Calculated properties

We ran r²SCAN+rVV10 on a free-standing (112) film of 8 cation layers cut from tetragonal (P42/nmc) ZrO2 (indexed on a 3.6 × 3.6 × 5.2 Å cell, bare) (remark: not checked against measurements; it may have no barrier to the lower form; only metastable; the k-mesh can miss a band edge) and found that its electron affinity from the bulk CBM, averaged over both surfaces is 2.51 eV.
When a free-standing (010) film of 6 cation layers cut from monoclinic (P21/c) Hf0.5Zr0.5O2 (Hf and Zr in alternate planes, with 2 × (O replaced by 2 F) on each face per 27 Å² cell) is calculated with r²SCAN+rVV10 (remark: not checked against measurements; the k-mesh can miss a band edge), the electron affinity χ referenced to the bulk CBM on the side with the higher vacuum level is 4.78 eV and the bulk-referenced electron affinity (lower-vacuum-level side) is 3.95 eV.